A Sb substitutional on Si (Sb_Si) (site 2 of 2) in MgBeSi2As4 (space group I-4) (1 out of 16) was studied in HSE06, where its calculated widest gap near the Fermi level equals 1.171 eV and its calculated gap between filled and empty levels equals 0.000 eV.
Te substituting for Se (site 2 of 4) in Hf4ZrS6Se4 (space group P3m1) (1 in 12) was studied in HSE06+D3(BJ), where its calculated widest gap near the Fermi level equals 0.836 eV and its calculated gap between filled and empty levels equals 0.836 eV.